Calculated properties

| compound | symmetry | case | theory | remark | result |
|---|---|---|---|---|---|
| TiNb2Ga | P4/mmm | - | PBEsol | doubtful: the cell is unstable against strain in DFT | elastic constant C11 164.8 GPa; elastic constant C12 221.2 GPa; elastic constant C13 100.7 GPa; elastic constant C33 256.7 GPa; elastic constant C44 68.97 GPa |
| Ra2LaSbO6 | R-3 | constrained to the Ra2LaBiO6 lattice | SOGGA | without LO-TO splitting | highest zone-center phonon frequency 665 cm-1 |
| BeCd3TeS3 | R3m | - | GAM | without LO-TO splitting | highest zone-center phonon frequency 412 cm-1 |
| HfTi2VN4 | P3m1 | - | r2SCAN | - | density 8.088 g/cm³; mean distance to the nearest neighbour 2.121 Å; lattice constant a 2.942 Å; lattice constant c 10.44 Å; mean distance from the V site to its 6 nearest neighbours 2.099 Å |